monoclinic Br1 Te1 (No. 12) | rev-vdW-DF2 | formation energy -0.22 eV per atom
monoclinic Mn2 O8 V3 (No. 12) | DFT-HSE06 | formation energy -2.42 eV per atom